First-principles data

N dangling bond (backed by two Si) with added Cl near the interface of nitrided SiO2 on Si(001), 2.0 Å deep in a-SiO₂, measured from interface 2
functional: HISS
remark: one site in one model; the site was built around H, so may be tight; a lower structure may be missing; not checked against measurements
binding energy (positive if bound) relative to a free Cl atom (charge 0 before and after): 1.38 eV
binding energy (positive if bound) relative to a free Cl atom (Fermi level at the VBM of Si): 1.38 eV
binding energy (positive if bound) relative to a free Cl atom (Fermi level at mid-gap of Si): 0.73 eV
binding energy (positive if bound) relative to a free Cl atom (Fermi level at the CBM of Si): 0.02 eV

dangling bond on nitrogen bridging two silicon atoms, with chlorine introduced, near the interface of a Si₄O₅N₂ film on (001)-oriented Si, 4.5 Å deep in a-Si₄O₅N₂, measured from interface 2
functional: HISS
remark: one site in one model; the site was built around H, so may be tight; a lower structure may be missing; not checked against measurements
binding energy (positive if bound) relative to a free Cl atom (charge 0 before and after): 2.37 eV
binding energy (positive if bound) relative to a free Cl atom (Fermi level at the VBM of Si): 2.32 eV
binding energy (positive if bound) relative to a free Cl atom (Fermi level at mid-gap of Si): 1.61 eV
binding energy (positive if bound) relative to a free Cl atom (Fermi level at the CBM of Si): 0.91 eV